Cu<sub>3</sub>SnO<sub>4</sub> in I-42m, no. 121 by r2SCAN+U → partial DOS of Cu 3d states at E<sub>F</sub> per eV and Cu atom 0.34, partial DOS of Sn 5s states at E<sub>F</sub> per eV and Sn atom 0.009, partial DOS of Sn 5p states at E<sub>F</sub> per eV and Sn atom 0.008, partial DOS of O 2p states at E<sub>F</sub> per eV and O atom 0.10
Ba2P2O7 in P1 by r2SCAN → energy above hull (E<sub>hull</sub>) 66 meV atom⁻¹, cohesive energy (E<sub>coh</sub>) 5.75 eV per atom, mass density 4.44 g/cc [experiment: Ba2P2O7 (phase not stated): density = 3.9 g/cm³ (293 K)]
Mg<sub>3</sub>RhGa in Cmcm, no. 63 by r2SCAN → real permittivity ε′ at 633 nm -6.6, imaginary dielectric function ε<sub>2</sub>(633 nm) 21
Ca3In11 in Immm by r2SCAN → plasma frequency 4.50 eV, rms electron group velocity at E<sub>F</sub> 7.57 ×10⁵ m/s, ρ<sub>0λ</sub> product 20.0 ×10⁻¹⁶ Ω m², ħω_p,min 4.28 eV, largest intraband plasma frequency 4.82 eV, resistivity scaling figure of merit ρλ for the best axis 17.3 ×10⁻¹⁶ Ω m²
Cs<sub>6</sub>CrAs<sub>4</sub> in P6<sub>3</sub>mc, no. 186 by r2SCAN+rVV10 → per-atom electron population of the occupied As(4p) states 4.3, occupied As 4p band center relative to the valence band maximum -1.61 eV
Rb3BiPa2O9 in P-3m1 by r2SCAN → V<sub>zz</sub>(Bi) 0.45 ×10²¹ V/m², asymmetry parameter η of the Bi EFG tensor 0.00, absolute value of the nuclear quadrupole coupling constant of bismuth 4.58 MHz, Bi NQR frequency ν<sub>NQR</sub> (highest line) 0.763 MHz, V<sub>zz</sub>(Pa) -0.68 ×10²¹ V/m², asymmetry parameter η of the Pa EFG tensor 0.00
MnSe2O5 in C2/c by r2SCAN+U → density of states effective mass for electrons 8.6 m0, effective conduction band density of states (300 K) 6.4e+20 per cm³, energy distance to the next-lowest conduction band with the same spin orientation 0.00 eV, m<sub>h</sub>* 4.1 m0, m*<sub>DOS</sub>,h 6.0 m0, effective DOS N<sub>v</sub> (T = 300 K) 3.7e+20 per cm³
lithium manganese orthosilicate (Li<sub>2</sub>MnSiO<sub>4</sub>) in Pnma, no. 62 by HSE06 → largest sphere-integrated Mn moment magnitude 4.09 μ_B
NiCu<sub>4</sub> in R-3m, no. 166 by r2SCAN → single-crystal elastic constant C11 293 GPa, single-crystal elastic constant C12 127 GPa, single-crystal elastic constant C13 106 GPa, single-crystal elastic constant C33 313 GPa, single-crystal elastic constant C44 55.7 GPa, single-crystal elastic constant C14 -32.1 GPa
KBaEuWO<sub>6</sub> in F-43m, no. 216 by r2SCAN → electron effective mass m* 5.20 m0
TiNb<sub>4</sub>In in Cmmm, no. 65 by r2SCAN → average Bader charge of Ti 0.92 e, average Bader charge of Nb 0.00 e, average Bader charge of In -0.94 e
Ca2Zn3Ga5 in P-4m2 by r2SCAN → partial DOS of Ca 3d states at E<sub>F</sub> per eV and Ca atom 0.31, partial DOS of Zn 3d states at E<sub>F</sub> per eV and Zn atom 0.010, partial DOS of Ga 4s states at E<sub>F</sub> per eV and Ga atom 0.041, partial DOS of Ga 4p states at E<sub>F</sub> per eV and Ga atom 0.28
LaCoN<sub>3</sub> in P-1, no. 2 by r2SCAN → single-crystal elastic constant C45 7.2 GPa, single-crystal elastic constant C46 -1.4 GPa, single-crystal elastic constant C56 -12.4 GPa
Sc<sub>4</sub>SiC<sub>2</sub>S in P-6m2, no. 187 by r2SCAN → Fermi-level density of states 0.086 per eV per atom
Sc<sub>11</sub>Ge<sub>10</sub> in I4/mmm, no. 139 by r2SCAN → single-crystal elastic constant C11 165 GPa, single-crystal elastic constant C12 68.8 GPa, single-crystal elastic constant C13 52.6 GPa, single-crystal elastic constant C33 149 GPa, single-crystal elastic constant C44 57.8 GPa, single-crystal elastic constant C66 70.0 GPa
YTh<sub>2</sub>B<sub>6</sub>C<sub>3</sub> in P6/mmm, no. 191 by r2SCAN → absorptive part of the interband relative permittivity at 0.5 eV 14, absorptive part of the interband relative permittivity at 0.75 eV 19, absorptive part of the interband relative permittivity at 1 eV 21, absorptive part of the interband relative permittivity at 1.25 eV 19, absorptive part of the interband relative permittivity at 1.5 eV 15, absorptive part of the interband relative permittivity at 2 eV 13
ScTaAl in P4/nmm, no. 129 by r2SCAN → heat of formation -0.24 eV per atom
Nb<sub>6</sub>SI<sub>9</sub> in P-1, no. 2 by r2SCAN+rVV10 → effective DOS N<sub>v</sub> (T = 300 K) 1e+20 per cm³, separation of the two highest valence bands in the VBM spin channel 0.00 eV, E<sub>VBM</sub> − E<sub>VBM</sub>(opposite spin) 0.01 eV
Mn<sub>4</sub>AuS<sub>8</sub> in F-43m, no. 216 by r2SCAN → plasma frequency 1.92 eV, rms electron group velocity at E<sub>F</sub> 2.74 ×10⁵ m/s, ρ<sub>0λ</sub> product 39.0 ×10⁻¹⁶ Ω m², spin polarization of the current 100 %
Rb<sub>2</sub>Pu<sub>2</sub>O<sub>7</sub> in Imma, no. 74 by r2SCAN → μ<sub>0M</sub> 0.18 T
Pd<sub>2</sub>Au<sub>3</sub>In<sub>2</sub> in C2/m, no. 12 by r2SCAN → V<sub>zz</sub>(Pd) 3.45 ×10²¹ V/m², asymmetry parameter η of the Pd EFG tensor 0.19, absolute value of the nuclear quadrupole coupling constant of palladium 55.0 MHz, Pd NQR frequency ν<sub>NQR</sub> (highest line) 16.4 MHz, V<sub>zz</sub>(In) 4.51 ×10²¹ V/m², asymmetry parameter η of the In EFG tensor 0.91
Ti<sub>6</sub>OS<sub>2</sub> in C2/m, no. 12 by r2SCAN → volume-normalized absorption cross section of a small nanosphere in water (400–700 nm) 14 μm²/μm³, volume-normalized absorption cross section of a small nanosphere in water (700–1350 nm) 4.3 μm²/μm³
Nb<sub>2</sub>CS MAX phase in P6<sub>3</sub>/mmc, no. 194 by r2SCAN → partial DOS of Nb 4d states at E<sub>F</sub> per eV and Nb atom 0.74, partial DOS of C 2p states at E<sub>F</sub> per eV and C atom 0.079, partial DOS of S 3p states at E<sub>F</sub> per eV and S atom 0.12
Sc<sub>3</sub>Au<sub>2</sub>Zn<sub>2</sub> in Cmmm, no. 65 by r2SCAN → real permittivity ε′ at 633 nm -5.3, imaginary dielectric function ε<sub>2</sub>(633 nm) 8.0
Ba<sub>2</sub>Au<sub>3</sub>GaSn<sub>4</sub> in P-4m2, no. 115 by r2SCAN → average Bader charge of Ba 1.31 e, average Bader charge of Au -1.04 e, average Bader charge of Ga -0.13 e, average Bader charge of Sn 0.16 e
C<sub>2</sub>H<sub>4</sub>Cl<sub>2</sub> in Pnma, no. 62 by r2SCAN+rVV10 shifted to the HSE06 gap → optical absorption edge at 1 μm⁻¹ (direct transitions only) 7.12 eV, computed absorption onset energy minus bandgap 0.24 eV, optical absorption edge at 10 μm⁻¹ (direct transitions only) 7.38 eV, coefficient of direct absorption for 589 nm light 0.00 per μm, η<sub>max</sub> of an ideal 0.5 μm thick solar cell (direct transitions only) 0.0 %
Sc<sub>4</sub>P<sub>3</sub>S in Cmmm, no. 65 by r2SCAN → modulus of rigidity (G) 74.0 GPa, Young's modulus of elasticity 179 GPa, Poisson's coefficient ν 0.21, mass density 3.42 g/cc, bulk modulus 104 GPa, A<sub>U</sub> 0.27
NaCu<sub>2</sub>SbCl<sub>6</sub> in R-3, no. 148 by r2SCAN+rVV10 → heat of formation -1.07 eV per atom
MgMoN2 in P63/mmc by r2SCAN → K<sub>0</sub> 264 GPa
Cs<sub>2</sub>TlV<sub>3</sub>F<sub>12</sub> in P-1, no. 2 by r2SCAN+U → effective DOS N<sub>v</sub> (T = 300 K) 5.3e+20 per cm³, separation of the two highest valence bands in the VBM spin channel 0.00 eV, E<sub>VBM</sub> − E<sub>VBM</sub>(opposite spin) 1.72 eV
BaPd<sub>2</sub>As<sub>2</sub> in I4/mmm, no. 139 by r2SCAN → L* 71, a* 0.00, b* (CIELAB color) 7, CIELAB chroma C* 7
W<sub>3</sub>Mo<sub>5</sub> in Pmm2, no. 25 by r2SCAN → real permittivity ε′ at 633 nm 4.2, imaginary dielectric function ε<sub>2</sub>(633 nm) 30